Within DFT (r2SCAN), Fe<sub>9</sub>AcSi<sub>4</sub> (P6<sub>3</sub>/mmc, No. 194) (remark: the magnetic order is undecided) is found to have a largest atomic moment of 2.73 μB, a magnetisation of 1.17 T, a size of the spin polarisation at Fermi level of 37 % and a lead of parallel spins over the best other order of 2 meV per magnetic atom. MoCrB2 (I41md) was studied in DFT (LDA), where its shear modulus equals 225 GPa and its Young's modulus equals 553 GPa. Within DFT (r2SCAN), NaYP2S6 (P-1) is found to have a shear modulus of 17 GPa and a Young's modulus of 42 GPa. AlSc<sub>5</sub>N<sub>6</sub> (C2/m, No. 12) was studied in DFT (r2SCAN), where its net moment equals 0.00 μB per atom. MnNi8Zn3N3 (Pmma) was studied in DFT (r2SCAN), where its energy of formation equals -0.20 eV per atom. Within DFT (r2SCAN), WZr<sub>7</sub>N<sub>8</sub> (Fm-3m, No. 225) is found to have a shear modulus of 157 GPa and a Young's modulus of 395 GPa. Within DFT (r2SCAN), the (001) surface of Na2CaP2O7 (P-1) is found to have an ionization potential of 6.39 eV. Within DFT (r2SCAN), a neutral strontium monovacancy (V<sub>Sr</sub>) in rock-salt strontium monoxide (in the strontium-rich limit) is found to have a defect formation energy of 8.19 eV. Within DFT (r2SCAN), W<sub>4</sub>Y<sub>9</sub>LiO<sub>24</sub>(-1 1 1) surface (P-1, No. 2) is found to have a surface energy of 1.22 J/m². Within DFT (r2SCAN), tetragonal Fe<sub>8</sub>Sr<sub>8</sub>O<sub>23</sub> is found to have a shear modulus of 88 GPa and a Young's modulus of 224 GPa. Ni<sub>8</sub>V<sub>12</sub>GeSi<sub>3</sub> (R-3m, No. 166) was studied in DFT (r2SCAN), where its shear modulus equals 109 GPa and its Young's modulus equals 277 GPa. Within r2SCAN+rVV10, La<sub>2</sub>Sb(0 0 1) surface (I4/mmm, No. 139) is found to have a work function of 3.14 eV. Within r2SCAN+rVV10, germanium(II) selenide (GeSe) (P2<sub>1</sub>3, No. 198) is found to have a net moment of 0.00 μB per atom. Within DFT (r2SCAN), Al<sub>9</sub>Ir<sub>3</sub>La<sub>2</sub>(0 0 1) surface (Cmcm, No. 63) is found to have a surface energy of 1.52 J/m². Within r2SCAN+D4, In<sub>2</sub>Se<sub>5</sub> (P2<sub>1</sub>2<sub>1</sub>2<sub>1</sub>, No. 19) is found to have a shear modulus of 11 GPa and a Young's modulus of 26 GPa. Within hybrid DFT (HSE06), potassium hexahydroxyplumbate (K<sub>2</sub>Pb(OH)<sub>6</sub>) (R-3, No. 148) is found to have a computed least direct gap of 3.81 eV.